First-principles data

Within HSE06 on r2SCAN geometries, an O atom (bonded to 1 In, 1 Ga and 2 Zn at 1.89 to 2.33 Å) in amorphous In-Ga-Zn oxide (In:Ga:Zn = 2:2:1) (defect-free, quenched sample 2) (remark: such values missed their lab check; a learned potential made the glass) is found to have a quadrupole coupling C_Q of ¹⁷O of 1.83 MHz.